Computed values

monoclinic HfO2 [P21/c, #14], Ti–F defect pair (Ti_Hf–F_i), charge -2, spin 1/2, about C1 symmetry, nucleus: Hf with 7 O at 2.06 to 2.24 Å, 3.37 Å from the atom with the most spin | DD-PBE0 on HSE06 geometries (remark: hardly checked against measurements for such a metal; the isotropic part lacks core polarization) | isotropic ¹⁷⁷Hf hyperfine coupling a 6.74 MHz | axial ¹⁷⁷Hf hyperfine coupling b (A∥ = a + 2b) -0.20 MHz